Computed values

Ca10(PO4)6Se (P-3), electrons by HSE06 + SOC -> Seebeck coefficient at 300 K (doping 1e+18 per cm³) -467 μV/K, Seebeck coefficient at 300 K (doping 1e+19 per cm³) -273 μV/K, Seebeck coefficient at 300 K (doping 1e+20 per cm³) -110 μV/K, Seebeck coefficient at 300 K (doping 1e+21 per cm³) -27 μV/K
MgTeO4 (P2/c) by DFT (r2SCAN) -> isochoric specific heat at 298 K 0.491 J/(g K)
lead zirconate (PbZrO3) (Amm2), positive charge carriers (holes) by r²SCAN + SOC -> Seebeck coefficient at 300 K (doping 1e+18 per cm³) 450 μV/K, Seebeck coefficient at 300 K (doping 1e+19 per cm³) 256 μV/K, Seebeck coefficient at 300 K (doping 1e+20 per cm³) 95 μV/K, Seebeck coefficient at 300 K (doping 1e+21 per cm³) 73 μV/K
angelellite (Fe4O3(AsO4)2) by r²SCAN+U -> mean on site force constant (Fe) 251 N/m, mean on site force constant (As) 744 N/m, mean on site force constant (O) 251 N/m
LaSbS3 (P21/c) by r²SCAN and r²SCAN+rVV10 -> electronic permittivity 7.05, ionic permittivity 9.58, refractive index 2.66, birefringence 0.116, reflectance below the gap 0.205, electronic polarisability 20.5 Å³ per formula unit
DyCuS2 (Pnma), at 300 K by DFT (r2SCAN) -> lattice thermal conductivity 2.0 W/(m K), isotopically pure lattice thermal conductivity 2.0 W/(m K), lattice thermal conductivity in 100 nm grains 1.4 W/(m K), lattice thermal diffusivity 1.1 mm²/s, isochoric heat capacity 1.87 MJ/(m³ K), heat capacity weighted anharmonic linewidth percent of frequency 4.8
CdO (I4/mcm) by DFT (r2SCAN) -> rms displacement at 298 K (Cd, c) 0.083 Å, rms displacement at 298 K (Cd, perpendicular to c) 0.103 Å, rms displacement at 298 K (O, c) 0.094 Å, rms displacement at 298 K (O, perpendicular to c) 0.102 Å
RbInS2 (I4/mcm) by r²SCAN and r²SCAN+rVV10 -> static dielectric constant 8
Cs2Ni3S4 (P63/mmc), at 600 K by r²SCAN+rVV10 -> frequency below which heat is carried in 100 nm grains (50%) 48 cm-1, frequency below which heat is carried in 100 nm grains (90%) 170 cm-1
CuBS2 (I-42d) by DFT (r2SCAN) -> Frohlich coupling (hole) 0.25, Frohlich coupling (electron) 0.18
monoclinic Cu2SiS3 (Cc), electrons by HSE06 + SOC -> Seebeck coefficient at 900 K (doping 1e+18 per cm³) -704 μV/K, Seebeck coefficient at 900 K (doping 1e+19 per cm³) -505 μV/K, Seebeck coefficient at 900 K (doping 1e+20 per cm³) -309 μV/K, Seebeck coefficient at 900 K (doping 1e+21 per cm³) -122 μV/K
PaMnH6 (R-3m) by DFT (r2SCAN) (remark: has imaginary modes; without LO-TO splitting) -> highest zone-center phonon frequency 1926 cm-1
Dy2CdGe2 (P4/mbm) by hybrid DFT (HSE06) -> undoped Seebeck coefficient (a, 300 K) 6 μV/K, undoped Seebeck coefficient (a, 600 K) 13 μV/K, undoped Seebeck coefficient (a, 900 K) 22 μV/K, undoped Seebeck coefficient (c, 300 K) -8 μV/K, undoped Seebeck coefficient (c, 600 K) -15 μV/K, undoped Seebeck coefficient (c, 900 K) -19 μV/K
KNdS2 (R-3m), at 600 K by r²SCAN+rVV10 -> median speed (heat carriers along the worst direction) 1.6 km/s, median lifetime (heat carriers along the worst direction) 11 ps
BaSr2As4 (Fdd2) by r²SCAN+rVV10 -> highest phonon frequency 243 cm-1, highest longitudinal phonon frequency at gamma 243 cm-1, mean phonon frequency 121 cm-1, Debye temperature of the mean phonon frequency 231 K, widest phonon gap 57 cm-1, zero point energy 22.4 meV/atom
W2MoSe2S4 (P3m1) by r²SCAN+rVV10 -> volume 19 Å³/atom